Calculated properties

rev-vdW-DF2 predicts that cyclo[CCCHCHCH] adsorbed on Mo(111) has a closest C(ads)–Mo(surf) contact of 2.22 Å, a r_max(C–C), adsorbate-internal bonds of 1.54 Å and a longest C-H bond length in the adsorbate of 1.10 Å.